formula & space group & theory & range-separation parameter of the model dielectric function [Å⁻¹] \\
\hline
Sr3Ca3P2Cl6 & No. 199 & a fit to the RPA's screening (on r2SCAN's bands) & 1.20 \\